Ta4Nb3Ni6 (R-3m, #166) by r2SCAN meta-GGA => second-order elastic constant C11 369 GPa, second-order elastic constant C12 157 GPa, second-order elastic constant C13 144 GPa, second-order elastic constant C33 379 GPa, second-order elastic constant C44 80.7 GPa, second-order elastic constant C14 2.4 GPa
Zr6CBi (R-3) by r2SCAN meta-GGA => second-order elastic constant C11 186 GPa, second-order elastic constant C12 65.4 GPa, second-order elastic constant C13 72.3 GPa, second-order elastic constant C33 187 GPa, second-order elastic constant C44 54.3 GPa, second-order elastic constant C14 7.3 GPa
Y2MgZr3N6 (C2/m, #12) by r2SCAN meta-GGA => second-order elastic constant C46 4.7 GPa
TcO2 (P21/c) by r2SCAN meta-GGA => second-order elastic constant C11 293 GPa, second-order elastic constant C12 216 GPa, second-order elastic constant C13 94.3 GPa, second-order elastic constant C22 361 GPa, second-order elastic constant C23 183 GPa, second-order elastic constant C33 312 GPa
MnInZrF7 (Cmcm, #63) by r2SCAN+U => second-order elastic constant C11 151 GPa, second-order elastic constant C12 44.4 GPa, second-order elastic constant C13 32.5 GPa, second-order elastic constant C22 93.6 GPa, second-order elastic constant C23 35.4 GPa, second-order elastic constant C33 163 GPa
Rh6CuZn (C2/m, #12) by r2SCAN meta-GGA => second-order elastic constant C46 1.8 GPa
Ti5NbRh6 (Immm, #71) by r2SCAN meta-GGA => second-order elastic constant C11 300 GPa, second-order elastic constant C12 145 GPa, second-order elastic constant C13 180 GPa, second-order elastic constant C22 344 GPa, second-order elastic constant C23 163 GPa, second-order elastic constant C33 286 GPa
Mg3InAl (Pnma, #62) by r2SCAN meta-GGA => second-order elastic constant C11 81.3 GPa, second-order elastic constant C12 34.2 GPa, second-order elastic constant C13 33.6 GPa, second-order elastic constant C22 84.3 GPa, second-order elastic constant C23 32.0 GPa, second-order elastic constant C33 86.7 GPa
C6H10O6 (C2, #5) by r2SCAN+rVV10 => second-order elastic constant C44 4.8 GPa, second-order elastic constant C55 4.3 GPa, second-order elastic constant C66 7.8 GPa, second-order elastic constant C15 -2.8 GPa, second-order elastic constant C25 0.4 GPa, second-order elastic constant C35 2.2 GPa
Zr3NbIn2 (Cmmm, #65) by r2SCAN meta-GGA => second-order elastic constant C11 183 GPa, second-order elastic constant C12 52.4 GPa, second-order elastic constant C13 90.0 GPa, second-order elastic constant C22 192 GPa, second-order elastic constant C23 93.0 GPa, second-order elastic constant C33 143 GPa
VSiO3 (C2/c, #15) by r2SCAN+U => second-order elastic constant C44 68.2 GPa, second-order elastic constant C55 83.0 GPa, second-order elastic constant C66 97.6 GPa, second-order elastic constant C15 20.8 GPa, second-order elastic constant C25 11.0 GPa, second-order elastic constant C35 35.9 GPa
Ca3SbP (Cmcm, #63) by r2SCAN+rVV10 => second-order elastic constant C44 30.2 GPa, second-order elastic constant C55 19.5 GPa, second-order elastic constant C66 31.5 GPa
AgAuF5 (P-1, #2) by r2SCAN meta-GGA => second-order elastic constant C45 -4.8 GPa, second-order elastic constant C46 1.6 GPa, second-order elastic constant C56 0.8 GPa
strontium digallide (SrGa2) (P6/mmm, #191) by r2SCAN meta-GGA => second-order elastic constant C11 119 GPa, second-order elastic constant C12 28.2 GPa, second-order elastic constant C13 16.5 GPa, second-order elastic constant C33 79.8 GPa, second-order elastic constant C44 29.0 GPa
Pb2Ti3O8 (C2/m) by r2SCAN+rVV10 => second-order elastic constant C46 -8.7 GPa
Bi2Sn3S6 (C2/m, #12) by r2SCAN+rVV10 => second-order elastic constant C44 14.9 GPa, second-order elastic constant C55 18.5 GPa, second-order elastic constant C66 39.5 GPa, second-order elastic constant C15 -2.3 GPa, second-order elastic constant C25 -2.5 GPa, second-order elastic constant C35 -2.3 GPa
Sr2ZnIn8 (P4/mmm, #123) by r2SCAN meta-GGA => second-order elastic constant C11 60.9 GPa, second-order elastic constant C12 26.0 GPa, second-order elastic constant C13 29.1 GPa, second-order elastic constant C33 62.0 GPa, second-order elastic constant C44 18.7 GPa, second-order elastic constant C66 20.2 GPa
C12H6MnN2O4 (C2/c) by r2SCAN+rVV10 => second-order elastic constant C44 3.2 GPa, second-order elastic constant C55 3.9 GPa, second-order elastic constant C66 24.5 GPa, second-order elastic constant C15 -1.6 GPa, second-order elastic constant C25 -0.7 GPa, second-order elastic constant C35 -3.9 GPa
C24H28Co2 (P-1) by r2SCAN+rVV10 => second-order elastic constant C24 -0.8 GPa, second-order elastic constant C25 1.1 GPa, second-order elastic constant C26 0.9 GPa, second-order elastic constant C34 0.3 GPa, second-order elastic constant C35 -0.9 GPa, second-order elastic constant C36 -0.2 GPa
Pd8Au2Te (C2/m) by r2SCAN meta-GGA => second-order elastic constant C46 -5.8 GPa
Gd2W2O9 (P-1, #2) by r2SCAN meta-GGA => second-order elastic constant C11 227 GPa, second-order elastic constant C12 91.9 GPa, second-order elastic constant C13 83.5 GPa, second-order elastic constant C22 206 GPa, second-order elastic constant C23 72.8 GPa, second-order elastic constant C33 182 GPa
Rb4PdAs2S8 (P-1, #2) by r2SCAN+rVV10 => second-order elastic constant C11 33.5 GPa, second-order elastic constant C12 9.3 GPa, second-order elastic constant C13 5.8 GPa, second-order elastic constant C22 31.2 GPa, second-order elastic constant C23 11.6 GPa, second-order elastic constant C33 36.8 GPa
SrCuAlS3 (P21/m) by r2SCAN meta-GGA => second-order elastic constant C11 85.0 GPa, second-order elastic constant C12 34.0 GPa, second-order elastic constant C13 53.3 GPa, second-order elastic constant C22 136 GPa, second-order elastic constant C23 43.2 GPa, second-order elastic constant C33 133 GPa
MnCo3Zn (Cmcm) by r2SCAN meta-GGA => second-order elastic constant C11 305 GPa, second-order elastic constant C12 141 GPa, second-order elastic constant C13 29.8 GPa, second-order elastic constant C22 194 GPa, second-order elastic constant C23 143 GPa, second-order elastic constant C33 313 GPa
YPd2Si (Pnma, #62) by r2SCAN meta-GGA => second-order elastic constant C44 43.2 GPa, second-order elastic constant C55 64.7 GPa, second-order elastic constant C66 50.6 GPa
La2RhAl3 (R-3m) by r2SCAN meta-GGA => second-order elastic constant C11 138 GPa, second-order elastic constant C12 48.5 GPa, second-order elastic constant C13 64.3 GPa, second-order elastic constant C33 139 GPa, second-order elastic constant C44 51.3 GPa, second-order elastic constant C14 -4.0 GPa
ordered Hf0.5Ti0.5I3 (C2/m, #12) by r2SCAN+U+rVV10 => second-order elastic constant C46 0.7 GPa
BiSbTe2 (P3m1, #156) by r2SCAN+rVV10 => second-order elastic constant C11 60.4 GPa, second-order elastic constant C12 23.6 GPa, second-order elastic constant C13 17.7 GPa, second-order elastic constant C33 35.0 GPa, second-order elastic constant C44 15.4 GPa, second-order elastic constant C14 1.3 GPa
TaPd8Au2 (C2/m, #12) by r2SCAN meta-GGA => second-order elastic constant C11 280 GPa, second-order elastic constant C12 158 GPa, second-order elastic constant C13 122 GPa, second-order elastic constant C22 243 GPa, second-order elastic constant C23 158 GPa, second-order elastic constant C33 280 GPa
PdAs4 (P21/c, #14) by r2SCAN meta-GGA => second-order elastic constant C44 41.0 GPa, second-order elastic constant C55 43.3 GPa, second-order elastic constant C66 30.3 GPa, second-order elastic constant C15 -8.0 GPa, second-order elastic constant C25 1.8 GPa, second-order elastic constant C35 -14.0 GPa
CoNi2B (Cmcm, #63) by r2SCAN meta-GGA => second-order elastic constant C11 268 GPa, second-order elastic constant C12 213 GPa, second-order elastic constant C13 196 GPa, second-order elastic constant C22 346 GPa, second-order elastic constant C23 162 GPa, second-order elastic constant C33 347 GPa
Sc4Pd3Pt2 (C2/m, #12) by r2SCAN meta-GGA => second-order elastic constant C44 36.5 GPa, second-order elastic constant C55 39.1 GPa, second-order elastic constant C66 55.0 GPa, second-order elastic constant C15 21.6 GPa, second-order elastic constant C25 -14.6 GPa, second-order elastic constant C35 -12.5 GPa